{"formula": "monoclinic CaRb2Br4", "sg": "C2/m", "case": "(110) face, thickness t = 8.2 Å", "xc": "r2SCAN+rVV10+SOC", "ionization potential [eV]": 6.61}